DFT results

Formula & Space group & Case & Theory & Remark & Result \\
\hline
Mo3CoBC2 & Cmcm & - & DFT (PBE) & - & cell volume per atom 10.0 Å³/atom \\
Fe3Pt & P4/mmm, tetragonal & on the lattice of MnFe3 & MACE-MPA-0 (machine-learned potential) & without LO-TO splitting & highest-frequency Γ mode without LO–TO splitting 291 cm-1 \\
CoHfSi & F-43m, cubic & on the lattice of VCoSi & DFT (PBEsol) & - & density of electronic states g(E) within roughly 0.2 eV on either side of the Fermi level 1.574 states/eV per atom; mean magnitude of the group velocity on the Fermi surface 1.749 10⁵ m/s; spin polarisation near the Fermi level -7.69 %; Voigt–Reuss–Hill shear modulus 67.84 GPa; VRH-averaged elastic modulus E 190.8 GPa; elastic stiffness coefficient c11 509.2 GPa \\
NiPtPd3Si5 & P4mm, tetragonal & - & DFT (PBEsol) & doubtful: it includes the strain energy of another functional's geometry & ΔEf -0.33 eV atom⁻¹ \\
TiGeN2O & Cc, monoclinic & +0.75% shear strain between [001] and [100] & DFT (r2SCAN) & - & calculated min. direct gap 3.069 eV \\
Cs2AgInCl6 double perovskite & Fm-3m & +1% uniaxial strain along [111] & MACE-MPA-0+D3(BJ) (machine-learned potential) & - & ΔE vs. the undeformed cell 0.252 meV per atom; uniaxial stress (+ tensile, − compressive) 0.274 GPa \\
ZnGaAlO4 & Imma & -1.2% biaxial strain in the (001) plane & DFT (PBEsol) & - & orientationally averaged effective hole mass (harmonic average) 1.574 mₑ; ΔE vs. the undeformed cell 2.471 meV per atom; average in-plane stress (σxx + σyy)/2 (tensile > 0) -3.123 GPa \\
AlSnLuC2 & P-4m2, tetragonal & - & PET-OMAD-S (machine-learned potential) & - & ΔEf 0.77 eV atom⁻¹ \\